DFT results

Formula & Symmetry & Case & Method & Remark & Result \\
\hline
bare (0001) face of ruthenium & - & trimethylaluminium adsorbed on a full inhibitor layer of acetic acid (bound by AcOH → C2H3O2* + ½ H2; 7.6 per nm²), cell footprint 1.57 nm² & rev-vdW-DF2//r2SCAN+rVV10 & not checked against measurements; the inhibitors move aside, over an unknown barrier & molecular adsorption energy (negative if bound) -0.62 eV \\
AlH$_2$Br(ads) → AlH$_2$(ads) + Br(ads) on Al-terminated Al$_3$Ta(110) & - & - & optB88-vdW//rev-vdW-DF2 & the same calculation in rev-vdW-DF2 missed its lab check & intrinsic activation energy of the surface step, from the adsorbed reactant 0.56 eV; apparent activation energy relative to the gas-phase reactant -1.57 eV \\
aqueous-phase scission of the silicon–germanium bond in SiH(GeH$_3$)F-GeH$_3$ (a molecular model for SiGe) by the F⁻ ion & - & explicit solvation by 3 further H2O, 1 mol dm⁻³ etchant, by an associative mechanism & ωB97M-V/C-PCM//B3LYP-D4 & this method missed its lab check & Gibbs free energy of the product complex relative to the separated reactants at 25 °C -89.4 kJ/mol \\
gas-phase reaction CH3CH(OH)CH2NCH2 → CH2CHCH2NCH2 + H2O & - & - & transition-state theory on CCSD(T)//PBE0-D3(BJ) with Lindemann falloff & the same calculation in ωB97M-V missed its lab check on main-group rates & log10(k/s⁻¹) at 300 °C and 100 Pa N$_2$ -12.1 \\
θ-Al$_2$O$_3$ & C2/m & V$_{Al}$ defect, charge 0, spin 3/2, on the Al site with 4 O at a mean 1.77 Å, about C2 symmetry, nucleus: Al with 6 O at 1.86 to 2.03 Å, 4.35 Å from the atom with the most spin, mean of 2 alike & HSE06 & the ground state is unsure & e²qQ/h of ²⁷Al -5.17 MHz; EFG asymmetry (V$_{xx}$ − V$_{yy}$)/V$_{zz}$ 0.46; spin density integrated over the atom's Voronoi cell -0.003 electrons; local s-channel spin population (PAW-sphere projection) -0.001 electrons; spin-up minus spin-down p occupation in the atom's PAW sphere -0.002 electrons \\
oxygen vacancy in amorphous In–Ga–Zn–O (In:Ga:Zn = 3:1:2) & - & N = 168 atoms, sample 3 & DD-PBE0 & a learned potential made the glass; not checked against measurements; corrected for the glass's own relaxation & migration energy for long-range transport measured from the global-minimum site, charge state +2 1.53 eV \\
SrNi$_2$Al$_9$ & P6/mmm & DFT-r2SCAN optimised crystal structure & PBEsol + Boltzmann transport with a constant mean free path & not checked against measurements & Δρ$_⊥$/ρ$_0$ (orbital, averaged over three axes, Bλ = 100 T·nm) 2.0 %; Δρ$_⊥$/ρ$_0$ (orbital, averaged over three axes, Bλ = 1000 T·nm) 55 %; longitudinal orbital magnetoresistance Δρ/ρ at Bℓ = 100 T nm, averaged over three axes 0.80 %; longitudinal orbital magnetoresistance Δρ/ρ at Bℓ = 1000 T nm, averaged over three axes 16 % \\
α-quartz SiO$_2$ & P3$_2$21 & B$_{Si}$-Ga$_{Si}$ pair, charge -1, spin 1/2, about C1 symmetry, nucleus: Ga with 4 O at 1.78 to 1.91 Å, part of the defect, 1.91 Å from the atom with the most spin & DD-PBE0 on HSE06 geometries & the isotropic part lacks core polarization & gallium-69 contact hyperfine constant -77.7 MHz; dipolar hyperfine coupling T(⁶⁹Ga) (A∥ = A$_{iso}$ + 2T) 1.98 MHz \\
amorphous Ga-Zn mixed oxide with a molar Ga-to-Zn ratio of 1:1 & - & O vacancy (charge +1; the missing O was bonded to 2 Ga and 1 Zn; nearest metals Zn at 1.5 Å, Ga at 1.8 Å, Ga at 3.0 Å, Ga at 3.1 Å and Ga at 3.3 Å) & LAK on r2SCAN geometries & not checked against measurements; a learned potential made the glass; this form is never the stable one in HSE06 & square root of the second central moment of the full EPR spectrum due to In, Ga and H hyperfine interactions 91.6 mT; square root of the second central moment of the full EPR spectrum due to In, Ga and H hyperfine interactions without the nucleus contributing most 2.5 mT; spin-density participation ratio normalised to a cell of about 160 atoms 0.039 \\
amorphous Ga-Zn mixed oxide with a molar Ga-to-Zn ratio of 2:1 & - & Ga atom (bonded to 5 O at 1.86 to 2.04 Å), pristine structure from quench run 1 & LAK on r2SCAN geometries & such values missed their lab check; a learned potential made the glass & ⁷¹Ga QCC (C_Q) -11.3 MHz \\
monoclinic ZrO$_2$ & P2$_1$/c & In$_{i}$ diffusion, path: the lowest for long-range travel within one plane, charge +1 & r2SCAN & a rival form or path lies close; not checked against measurements & pressure derivative of the migration barrier, dE_m/dP 4.6 Å3; ∂E$_m$/∂ε$_{biax}$ in the (001) plane, tensile strain positive 63 meV/%; dE_m/dε (uniaxial stress ∥ [100], tensile ε > 0) 47 meV/% \\
Y–Ce co-doped polar o-phase Hf$_{0.5}$Zr$_{0.5}$O$_2$ (Pca2_1) with Y on 6.25% and Ce on 3.12% of cation sites, compensated by vacancies on 1.56% of O sites & - & fully relaxed Zr$_{15}$Hf$_{14}$Y$_2$CeO$_{63}$ supercell, one special quasi-random structure & PBEsol & not checked against measurements & one third of the trace of the optical dielectric tensor 5.34 \\
P at the Σ17(410)[001] STGB in fcc Cu & - & 1 solute atom per 0.79 nm² & r2SCAN & only its sign was checked against measurements & Rice-Wang embrittlement energy per solute atom, signed negative for embrittlers and positive for cohesion enhancers, solute at its lowest-energy site on either fracture surface -0.83 eV; solute-induced change in work of separation, with the solute at its most stable site on either fracture surface -0.17 J/m^2 \\
dissociative electron capture by gaseous CH$_2$Cl to give CHCl + H⁻ & - & - & B2GP-PLYP-D3(BJ)//ωB97X-D3(BJ) & not checked against measurements; a ground state's spin is unsure & reaction threshold energy from thermochemistry at 0 K 3.88 eV \\
gaseous Al(tBu)Cl2 & - & name: (tert-butyl)dichloroaluminium & binary-encounter-Bethe (BEB) theory on Hartree-Fock orbitals with an ωB97M-V threshold & not checked against measurements & total electron ionization cross section at 10 eV 0.0565 Å²; total electron ionization cross section at 12 eV 0.370 Å²; total electron ionization cross section at 15 eV 1.95 Å²; total electron ionization cross section at 20 eV 6.48 Å²; total electron ionization cross section at 30 eV 12.9 Å²; total electron ionization cross section at 50 eV 18.1 Å² \\
gas-phase reaction CH3CH2OH + Si(OH)3(Si(OH)3) → SiH(OH)3 + Si(OH)3(OCH2CH3) & - & second reactant: a molecular model of an oxygen vacancy, which is an Si-Si bond; surface modeled: silica & ωB97M-V//ωB97X-D3(BJ) & not checked against measurements & enthalpy of reaction at 298 K -144.2 kJ/mol; ΔG$_r$ at 1 bar and 100 °C -148.4 kJ/mol; ΔG$_r$ at 1 bar and 200 °C -149.5 kJ/mol; ΔG$_r$ at 1 bar and 300 °C -150.7 kJ/mol; ΔG$_r$ at 1 bar and 400 °C -151.8 kJ/mol \\